Calculated properties

formula	space group	method	remark	highest zone-center phonon frequency [cm⁻¹]
Ti2NbIr	Ama2	DFT-PBEsol	without LO-TO splitting	329